We ran DFT-r2SCAN on BaTl<sub>4</sub> [#12] and found that its states at the Fermi level per eV per atom of its element (Ba 5d) is 0.37, its states at the Fermi level per eV per atom of its element (Tl 6s) is 0.060 and its states at the Fermi level per eV per atom of its element (Tl 6p) is 0.33.